SrAg2Te2 (P-3m1) by PBEsol -> calculated band gap 0.82 eV
NbMo5Pt2 (P-4m2) by HSE06 (remark: doubtful: it includes the strain energy of another functional's geometry) -> E_form -0.14 eV/atom
Hf3N4 (C2/m), -2.25% biaxial strain in the (001) plane by PBEsol -> lowest optical phonon frequency at Γ (imaginary shown as negative) 107.0 cm-1
MgGaAlS3Te (P1) by PBEsol (remark: doubtful) -> direction-averaged hole mass mh (harmonic mean) 1.381 m_e